According to r2SCAN ΔSCF, the nearest metal to an H on metal at an O vacancy holding one H (charge +1) in amorphous InGaZnO4 (remark: not checked against measurements; a learned potential made the glass; some sites include a lasting rearrangement of the glass) has a 1σ spread of the Ga 2p core-level binding-energy shift over 22 sites where that atom is Ga of 0.25 eV.